LiMg2RuH7 (0001) surface (P63/mmc, hexagonal), top layer LiH, then 3 H, from the bulk band edges | HSE06 | electron affinity 0.98 eV
tetragonal LaVO4 (I41/amd, tetragonal), Cl_O, at the allowed chemical potentials that minimize its formation energy | r2SCAN with HSE06 band edges | formation energy with Fermi level in mid gap 1.03 eV